DFT results

crystal  case  functional  result
gaseous SiCl3I  -  PBE0-D3(BJ)  Si-L bond length (L bound through Cl) 2.027 Å; Si-L bond length (L bound through I) 2.411 Å; IAO atomic charge at the Si centre 0.96 e; QTAIM charge on the central Si 2.77 e
first transition state in the aqueous cleavage of the Si-Cl bond of SiH3-Cl by HF  3 further explicit waters, etchant at 1 mol/L, associative path; at this point: Si-F forms and 2 H transfers  B3LYP-D4/C-PCM  distance between the central Si and the leaving Cl 2.154 Å; modulus of the imaginary frequency ωi 138 1/cm; Si···F distance for the bond being formed 2.403 Å; angle of the bond being formed to the leaving-group bond 179 deg
gaseous SiCl4(C2H4)  -  PBE0-D3(BJ)  Si-L bond length (L bound through Cl) 2.023 Å; Si-L bond length (L bound through C) 4.091 Å; IAO atomic charge at the Si centre 1.13 e; QTAIM charge on the central Si 2.96 e
reactant-side complex (gas-phase ligand exchange, InCl3 + SiH2Cl2 → InHCl2 + SiHCl3)  total electron spin 0  ωB97X-D3(BJ)  r(Si–Cl) for the bond made in the reaction 3.69 Å; silicon-chlorine bond order from Mayer analysis for the bond that the reaction forms 0.02
gaseous SiCl(OSiH3)⁻  doublet, anion of: chloro(siloxo)silicon  ωB97X-D3(BJ)  distance from central Si to ligand Cl 2.262 Å; distance from central Si to ligand O 1.726 Å; Cl-Si-O angle (at the central atom) 96 degrees
gaseous SiCl2I2  name: dichlorodiiodosilane  ωB97X-D3(BJ)  distance from central Si to ligand Cl 2.027 Å; distance from central Si to ligand I 2.391 Å; chlorine–silicon–chlorine angle 109 deg; Cl–Si–I angle 109 deg; iodine–silicon–iodine angle 110 deg
the gas-phase reaction SiCl(CH3)3 + Si(OSiH3)3 → Si(CH3)3 + SiCl(OSiH3)3  second reactant: a molecular model of an E′ centre, which is a threefold Si with an unpaired electron; surface modeled: silica  ωB97X-D3(BJ)  interatomic distance R(Si-Cl) of the newly created bond in the second product 2.06 Å; Mayer bond order (MBO) of the newly formed Si–Cl bond in the second product 1.12; q(Si) (Hirshfeld, reaction site, second product) 0.57 e
SiCl4 + AlH3 → SiHCl3 + AlH2Cl ligand-exchange transition state in the gas phase  reaction step 2 of 2 on the singlet potential energy surface  ωB97X-D3(BJ)  Si-Cl bond length (bond that breaks during the reaction) 2.36 Å; Mayer bond order (MBO) of the Si–Cl bond cleaved during the reaction 0.62; Al-H bond length (bond that breaks during the reaction) 1.72 Å; Mayer bond order (MBO) of the Al–H bond cleaved during the reaction 0.36; r(Si–H) for the bond made in the reaction 1.59 Å; silicon-hydrogen bond order from Mayer analysis for the bond that the reaction forms 0.57
SiHCl3 + SiH2I2 → SiHCl2I + SiH2ClI ligand-exchange transition state in the gas phase  on the singlet surface  ωB97X-D3(BJ)  incipient Si–Cl bond distance 2.42 Å; BO_Mayer(Si–Cl) of the forming bond 0.59
the first transition state in the aqueous cleavage of the Si-Cl bond of SiCl2(OH)-Cl by water  3 further explicit waters, in pure water, associative path; at this point: Si-O forms  B3LYP-D4/C-PCM  distance between the central Si and the leaving Cl 2.077 Å; modulus of the imaginary frequency ωi 155 1/cm; Si···O distance for the bond being formed 2.366 Å; angle of the bond being formed to the leaving-group bond 80 deg
InCl3 + SiH2Cl2 → InHCl2 + SiHCl3 ligand-exchange transition state in the gas phase  on the singlet surface  ωB97X-D3(BJ)  incipient Si–Cl bond distance 2.37 Å; BO_Mayer(Si–Cl) of the forming bond 0.65
metathesis reaction SiCl4 + SiH4 → SiHCl3 + SiH3Cl in the gas phase  -  ωB97X-D3(BJ)  internuclear separation of the reacting Si–Cl bond in the first reactant 2.02 Å; Mayer's bond order for the reacting silicon-chlorine bond in the first-listed reactant 1.25; Hirshfeld partial charge on the Si atom of the first reactant 0.34 e; length of the reacting Si–H bond in the second reactant 1.48 Å; second-reactant Mayer bond order for the Si–H bond that undergoes reaction 0.96; Hirshfeld (stockholder) charge of silicon in the second reactant 0.29 e
the reactant complex of the gas-phase reaction HCl + Si(NH2)4 → NH3 + SiCl(NH2)3  singlet; second reactant: a molecular model of an amino group; surface modeled: silicon nitride  ωB97X-D3(BJ)  r(Si–Cl) for the bond made in the reaction 3.68 Å; silicon-chlorine bond order from Mayer analysis for the bond that the reaction forms 0.05
reactant complex (RC) for SiCl3(CH2CH2CH3) + Si(NH2)(OSiH3)3 → SiCl2(NH2)(CH2CH2CH3) + SiCl(OSiH3)3 in the gas phase  singlet; second reactant: a molecular model of an amino group on oxide; surface modeled: silicon oxynitride  ωB97X-D3(BJ)  Si-Cl bond length (bond that breaks during the reaction) 2.04 Å; Mayer bond order (MBO) of the Si–Cl bond cleaved during the reaction 1.16; Si-N bond length (bond that breaks during the reaction) 1.69 Å; Mayer bond order (MBO) of the Si–N bond cleaved during the reaction 1.32; r(Si–N) for the bond made in the reaction 3.79 Å; silicon-nitrogen bond order from Mayer analysis for the bond that the reaction forms 0.00
gas-phase oxidative addition RhCp(CO) + SiH2Cl2 → Rh(SiH2Cl)CpCl(CO)  -  ωB97X-D3(BJ)  product Si-Cl distance for the bond that was broken 2.77 Å; Si–Cl Mayer bond order in the product (broken bond) 0.17; new Rh–Si bond length in the product 2.30 Å; Mayer bond order of the new Rh-Si bond in the product 0.82; new Rh–Cl bond length in the product 2.34 Å; Mayer bond order of the new Rh-Cl bond in the product 0.83
gaseous SiCl2(NMe2)2⁺  doublet, cation of: dichlorobis(dimethylamino)silane  ωB97X-D3(BJ)  distance from central Si to ligand Cl 1.997 Å; distance from central Si to ligand N 1.736 Å; chlorine–silicon–chlorine angle 113 deg; Cl–Si–N angle 111 deg; nitrogen–silicon–nitrogen angle 98 deg
intermediate in the aqueous cleavage of the Si-Cl bond of Si(OSiH3)2(OH)-Cl (a cluster model of SiO2 with leftover Cl) by HF  3 further explicit waters, etchant at 1 mol/L, associative path; at this point: adduct  B3LYP-D4/C-PCM  distance between the central Si and the leaving Cl 2.368 Å; new-bond length d(Si–F) 1.723 Å; angle between the newly formed bond and the leaving-group bond 176 deg
transition state for SiCl3(CH2CH2CH3) + SiF(OH)(OSiH3)2 → SiCl2(CH2CH2CH3)(OSiF(OSiH3)2) + HCl in the gas phase  singlet path; second reactant: a molecular model of a silanol beside a fluoride; surface modeled: silica  ωB97X-D3(BJ)  d(Si–Cl) of the breaking bond 2.53 Å; breaking-bond Si-Cl MBO 0.56; d(H–O) of the breaking bond 1.07 Å; breaking-bond H-O MBO 0.60; incipient Si–O bond distance 1.76 Å; BO_Mayer(Si–O) of the forming bond 0.86
reactant-side complex (gas-phase ligand exchange, BCl3 + SiH3N(CH3)2 → BCl2N(CH3)2 + SiH3Cl)  total electron spin 0  ωB97X-D3(BJ)  r(Si–Cl) for the bond made in the reaction 3.07 Å; silicon-chlorine bond order from Mayer analysis for the bond that the reaction forms 0.09
reactant complex (RC) for HfCl4 + SiH(OSiH3)3 → HfHCl3 + SiCl(OSiH3)3 in the gas phase  singlet; second reactant: a molecular model of a hydride; surface modeled: silica  ωB97X-D3(BJ)  r(Si–Cl) for the bond made in the reaction 3.42 Å; silicon-chlorine bond order from Mayer analysis for the bond that the reaction forms 0.04
activated complex in the gas-phase reaction between WCl5 and cyclic NHSiH2NHSiH2 yielding W(NHSiH2NHSiH2Cl)Cl4  doublet path; second reactant: a molecular model of a silazane ring of two Si; surface modeled: silicon nitride  ωB97X-D3(BJ)  incipient Si–Cl bond distance 2.31 Å; BO_Mayer(Si–Cl) of the forming bond 0.64
reaction of SiH2Cl2 with HCOOH to form SiH2ClOCHO and HCl in the gas phase  -  ωB97X-D3(BJ)  internuclear separation of the reacting Si–Cl bond in the first reactant 2.04 Å; Mayer's bond order for the reacting silicon-chlorine bond in the first-listed reactant 1.18; Hirshfeld partial charge on the Si atom of the first reactant 0.35 e; length of the reacting H–O bond in the second reactant 0.97 Å; second-reactant Mayer bond order for the H–O bond that undergoes reaction 0.95
H + SiCl(CH3)3 → HCl + Si(CH3)3 (abstraction, gas phase)  -  ωB97X-D3(BJ)  internuclear separation of the reacting Si–Cl bond in the first reactant 2.08 Å; Mayer's bond order for the reacting silicon-chlorine bond in the first-listed reactant 1.09; Hirshfeld partial charge on the Si atom of the first reactant 0.39 e
intermediate in the aqueous cleavage of the Si-Cl bond of Si(SiH3)3-Cl (a cluster model of silicon after a halogen's etch) by acid hydrolysis with H3O⁺  3 further explicit waters, etchant at 1 mol/L, associative path; at this point: adduct  B3LYP-D4/C-PCM  distance between the central Si and the leaving Cl 2.399 Å; new-bond length d(Si–O) 2.063 Å; angle between the newly formed bond and the leaving-group bond 178 deg